Simulation summary

Q: What does r²SCAN give for orthorhombic K2NiP2 (space group Cmcm, orthorhombic)?
A: The density is 2.63 g/cm³, the cohesive energy is 2.99 eV/atom and the states at Fermi level is 0.406 per eV per atom.

Q: What does PBE give for rhombohedral RhPd4Pt3 (space group R-3m, rhombohedral)?
A: The net moment is 0.00 μB/atom.

Task: estimate the r2SCAN+D4 result for Bi2Ir3AsS3 (space group C2).
Answer: density 11.19 g/cm³ and energy above competing phases 211 meV/atom

Task: estimate the r2SCAN+U result for monoclinic LiFePO5 (space group C2/m, monoclinic).
Answer: density 1.96 g/cm³ and energy above competing phases 277 meV/atom

Q: What does r²SCAN give for yavapaiite-type BaZr(PO4)2?
A: The volume is 15.0 Å³/atom.

Q: What does r²SCAN give for rhombohedral BaCrO3 (space group R-3m, rhombohedral)?
A: The largest atomic moment is 1.73 μB, the magnetisation is 0.00 T, the size of the spin polarisation at Fermi level is 0.0 % and the lead of parallel spins over the best other order is -4 meV per magnetic atom.

Task: estimate the r2SCAN with spin-orbit coupling result for MgTiMo2O6 (space group Imm2).
Answer: weak moment per magnetic atom 0.080 μB and canting angle 1.66 °

Task: estimate the r²SCAN result for monoclinic NaSr2OsTc2O9 (space group C2/m, monoclinic).
Answer: net moment 0.00 μB/atom

Q: What does r²SCAN give for hexagonal Sr2La3Sb3As (space group P6_3/mcm, hexagonal)?
A: The density is 5.83 g/cm³, the energy above competing phases is 57 meV/atom, the cohesive energy is 4.28 eV/atom and the states at Fermi level is 0.69 per eV per atom.

Q: What does LDA give for orthorhombic La2PtGe6 (space group Amm2, orthorhombic) (compare: mixture)?
A: The volume in LDA is 21.00 Å³ per atom and the formation energy in LDA is -0.620 eV per atom.

Task: estimate the r²SCAN result for cubic K2CaC4 (space group Pn-3m, cubic).
Answer: density 1.54 g/cm³, energy above competing phases 349 meV/atom and cohesive energy 4.66 eV/atom

Q: What does PBE give for rhombohedral La2Fe3Co4 (space group R-3m, rhombohedral)?
A: The largest atomic moment is 2.32 μB, the magnetisation is 0.96 T, the size of the spin polarisation at Fermi level is 70 % and the lead of parallel spins over the best other order is 24 meV per magnetic atom.

Q: What does r2SCAN+rVV10 give for tetragonal YAuTe2 (space group P-42_1m, tetragonal)?
A: The energy of formation is -1.01 eV/atom.

Q: What does r²SCAN give for monoclinic Gd2CuMnO6 (space group P2_1/c, monoclinic)?
A: The volume is 11.2 Å³/atom.

Task: estimate the r2SCAN+rVV10 result for KCuThTe3 (space group Cmcm).
Answer: net moment 0.00 μB/atom

Q: What does r2SCAN+rVV10 give for triclinic Cs3CuCl5 (space group P-1, triclinic) (remark: the magnetic order is undecided)?
A: The largest atomic moment is 0.58 μB, the magnetisation is 0.04 T and the lead of parallel spins over the best other order is 0.0 meV per magnetic atom.